L12 TiAl3 / PBEsol / density of states within about 0.4 eV of the Fermi level 0.539 states/eV per atom
Hf4TiC2N3 [Immm], Cl substituting for C, 1 in 6 / r²SCAN+SOC / density of states within about 0.4 eV of the Fermi level 0.327 states/eV per atom
Cr-Rh-Co compound CrRh2Co [I4/mmm, No. 139], (100) surface, 7.4 Å film / r2SCAN / net magnetic moment 1.3 μB/atom
Al4N3P [Cmc21], neutral N vacancy (site 1 of 2), 48-atom cell / PBEsol / calculated gap between filled and empty levels 0.357 eV
Ta-Nb-Rh compound TaNb14Rh [P4/mmm, No. 123], neutral Ta-on-Nb antisite (site 4 of 5), 32-atom cell, from the pure elements / vdW-DF2 (remark: doubtful: it includes the strain energy of another functional's geometry) / formation energy 0.1 eV
GeS2 [I-42d, No. 122], Te at the S position, 5% Te / HISS / calculated widest gap near the Fermi level 3.346 eV / calculated gap between filled and empty levels 3.346 eV; vs lab value: undoped GeS2 (amorphous): optical gap 3.2 eV (298 K, approximate)
Y2C, (001) film, about 8 Å thick, with Lu for the outermost Y / r2SCAN / work function 2.9 eV
cobalt osmium fluoride CoOsF6 [R-3, No. 148] / r2SCAN / largest spin moment on one atom 2.711 μB
B2 YIn [Pm-3m, No. 221], neutral Y-on-In antisite, 32-atom cell, Y-rich / r2SCAN / formation energy 0.0 eV
La-Pd-Cu-In compound La3Pd2CuIn3 [P-62m, No. 189], (10-10) surface, 6.6 Å film / SG4 / density of states within about 0.2 eV of the Fermi level 0.743 states/eV per atom
Ca2CuNiSi4 [Imm2] / PET-OMat-S (machine-learned potential) / formation energy -0.4 eV/atom
P2WO8, Si at the P position in a sheet, 1 in 6 / r²SCAN+rVV10 (remark: doubtful: the cell isn't fully relaxed) / calculated widest gap near the Fermi level 1.945 eV / calculated gap between filled and empty levels 0.000 eV
cesium bismuth fluoride Cs2BiF6 [P-3m1, No. 164] / PET-MAD-S 1.6 (machine-learned potential) / bulk modulus 22 GPa
palladium gold tin antimonide Pd3AuSn2Sb6 [R-3, No. 148] / r2SCAN / lattice constant a 9.311 Å / lattice constant c 11.38 Å
potassium tin selenide KSn2Se4 [Cm, No. 8] / PBEsol / formation energy -0.6 eV/atom
Fe-Co-Pt compound Fe14CoPt [Pm-3m, No. 221], neutral Co-on-Fe antisite (site 1 of 3), 32-atom cell, from the pure elements / PBEsol / formation energy -0.1 eV
calcium yttrium aluminum oxide CaY2AlO [P4/mmm, No. 123], neutral missing O atom, 30-atom cell, from the pure elements / PBEsol / formation energy 7.0 eV
Co-Pt-Ni compound Co4Pt5Ni4 [I4/m, No. 87] / r2SCAN / density of states within about 0.4 eV of the Fermi level 0.850 states/eV per atom / spin polarisation near the Fermi level -62.67 % / largest spin moment on one atom 2.081 μB
Ca-La-Ni compound Ca3LaNi8 [R3m, No. 160], neutral missing Ca atom (next to 4 Ca and 12 Ni), 36-atom cell / r²SCAN+rVV10 / density of states within about 0.4 eV of the Fermi level 0.783 states/eV per atom
CaLa2Ag6 [P6/mmm], (10-10) surface, 14.3 Å film / r²SCAN+SOC / work function 3.4 eV
Ca-Hf-Ir compound Ca2HfIr3 [P63/mmc, No. 194], (10-10) surface, 4.9 Å film / r2SCAN / work function 2.9 eV
radium silicide Ra2Si [Fm-3m, No. 225], (311) surface, 9.7 Å film / HSE12s / calculated band gap 0.0 eV
Ni4Al, (001) film, about 7 Å thick, with In for the outermost Al / vdW-DF-cx / net magnetic moment 0.2 μB/atom
La4SnSe3 [I4/mmm], (100) surface, 9.2 Å film / HSE06 / work function 2.8 eV
hafnium zirconium carbide Hf2Zr2C3 [P-1, No. 2], (001) surface, 5.6 Å film / HSE06 / work function 3.0 eV
calcium rhodium silver nitride Ca2RhAgN [P4/mmm, No. 123], neutral missing Rh atom, 30-atom cell / HSE06 / density of states within about 0.4 eV of the Fermi level 0.297 states/eV per atom
hafnium molybdenum germanide Hf4MoGe3 [C2/c, No. 15] / HISS / density of states within about 0.4 eV of the Fermi level 0.331 states/eV per atom
rhodium bismuth selenide RhBiSe [P213, No. 198] / r2SCAN / volume 21 Å³/atom
In2Al2PSb3 [P1], Bi substituting for Sb (site 2 of 3), 1 in 12 / PBEsol / calculated gap between filled and empty levels 0.122 eV
lithium strontium phosphide LiSrP [P-6m2, No. 187], La at the Sr position, 1 in 8 / r²SCAN+rVV10 / substitution energy 0.0 eV
calcium rhodium gallium germanide CaRh2GaGe [I4mm, No. 107], (100) surface, 6.2 Å film / r²SCAN+SOC / work function 4.0 eV
Sr2SO5 [C2] / MS1 / mean electron effective mass 1.44 m_e